DFT results

- corundum-type In2O3 (space group R-3c), (0001) surface, 4.8 Å film: DFT-PBEsol mean nearest-neighbour distance 2.028 Å, geometric slab thickness excluding atomic radii 3.115 Å, separation of the closest pair of atoms 1.995 Å